| Crystal | Space group | Case | Method | E$_{sol}$(In_Si) [eV] | ΔH$_{sol}$(In on Si site) at saturation [eV] | Volume change per In atom substituting for Si [Å³] |
|---|---|---|---|---|---|---|
| B20 CoSi | P213 | dilute In solute | r2SCAN | 1.86 | 1.87 | 9.9 |